{"formula": "AuInSb", "sg": "P3m1", "case": "(11-20) surface, 6.1 Å film", "xc": "HSEsol", "near-Fermi-level density of states (DOS, window half-width ≈ 0.2 eV) [states/eV per atom]": 0.273}
{"formula": "rhombohedral SrRhZnIn", "sg": "R3m, No. 160", "case": "(11-20) slab, 8.8 Å thick film", "xc": "optPBE-vdW", "near-Fermi-level density of states (DOS, window half-width ≈ 0.2 eV) [states/eV per atom]": 0.681}
{"formula": "tetragonal Hf3RuCu2", "sg": "P4/mmm, No. 123", "case": "(1 1 0) slab, 9.1 Å thick film", "xc": "optB88-vdW", "near-Fermi-level density of states (DOS, window half-width ≈ 0.2 eV) [states/eV per atom]": 0.811}
{"formula": "hexagonal SrTiSn3", "sg": "P6_3/mmc, No. 194", "case": "(11-20) slab, 13.8 Å thick film", "xc": "r²SCAN", "near-Fermi-level density of states (DOS, window half-width ≈ 0.2 eV) [states/eV per atom]": 0.621}
{"formula": "Pd4BiAs3", "sg": "Imm2", "xc": "r²SCAN", "near-Fermi-level density of states (DOS, window half-width ≈ 0.2 eV) [states/eV per atom]": 0.415}
{"formula": "orthorhombic CuSn2", "sg": "Pnma, No. 62", "case": "(0 0 1) slab, 5.9 Å thick film", "xc": "HISS+SOC", "near-Fermi-level density of states (DOS, window half-width ≈ 0.2 eV) [states/eV per atom]": 0.367}
{"formula": "hexagonal Zr3O", "sg": "P6_322, No. 182", "case": "(11-20) slab, 11.2 Å thick film", "xc": "r²SCAN", "near-Fermi-level density of states (DOS, window half-width ≈ 0.2 eV) [states/eV per atom]": 0.780}
{"formula": "trigonal Ti2CF2", "sg": "P-3m1, No. 164", "xc": "r²SCAN", "near-Fermi-level density of states (DOS, window half-width ≈ 0.2 eV) [states/eV per atom]": 0.354}
{"formula": "tetragonal TiNbV", "sg": "P4/nmm, No. 129", "xc": "r²SCAN", "near-Fermi-level density of states (DOS, window half-width ≈ 0.2 eV) [states/eV per atom]": 1.432}
{"formula": "tetragonal Ti4CrGe3", "sg": "I4/mcm, No. 140", "case": "(1 0 1) slab, 6.6 Å thick film", "xc": "r²SCAN", "remark": "doubtful", "near-Fermi-level density of states (DOS, window half-width ≈ 0.2 eV) [states/eV per atom]": 0.660, "electron spin polarization in an energy window around E_F [%]": -4.72, "highest spin magnetic moment among all atomic sites [μ_B]": 3.581}
{"formula": "Mn2Pd3Au6", "sg": "C2/m", "case": "(100) surface, 8.6 Å film", "xc": "GGA-PBEsol", "near-Fermi-level density of states (DOS, window half-width ≈ 0.2 eV) [states/eV per atom]": 0.440, "electron spin polarization in an energy window around E_F [%]": -16.85, "highest spin magnetic moment among all atomic sites [μ_B]": 4.005}
{"formula": "monoclinic La2PdNiCu", "sg": "P2_1/m, No. 11", "case": "(1 1 0) slab, 14.1 Å thick film", "xc": "r²SCAN", "near-Fermi-level density of states (DOS, window half-width ≈ 0.2 eV) [states/eV per atom]": 0.700}
{"formula": "hexagonal CaLaPt4In2", "sg": "P-6m2, No. 187", "case": "(11-20) slab, 4.6 Å thick film", "xc": "HSE", "near-Fermi-level density of states (DOS, window half-width ≈ 0.2 eV) [states/eV per atom]": 0.482}
{"formula": "YWO4", "sg": "Cmmm", "case": "(010) surface, 10.3 Å film", "xc": "LDA", "near-Fermi-level density of states (DOS, window half-width ≈ 0.2 eV) [states/eV per atom]": 0.504}
{"formula": "Hf2CoSi2", "sg": "C2/m", "case": "(010) surface, 7.7 Å film", "xc": "r²SCAN", "near-Fermi-level density of states (DOS, window half-width ≈ 0.2 eV) [states/eV per atom]": 0.726}
{"formula": "niobium", "case": "(111) slab, thickness ≈ 11 Å, Ti substituted for the outermost Nb", "xc": "TASK", "near-Fermi-level density of states (DOS, window half-width ≈ 0.2 eV) [states/eV per atom]": 1.147}